Calculated properties

N₂H₄* dissociation to 2 NH₂* on the Mo(110) surface covered with 2.7 CH₂CHCH₂ per nm², supercell area of 1.12 nm² by harmonic transition-state theory on rev-vdW-DF2 (remark: this method missed its lab check on clean surfaces' barriers; any barrier to entering the layer is left out) -> log₁₀ of the reaction probability per gas-surface collision at 300 °C, without blocking by the layer 0.0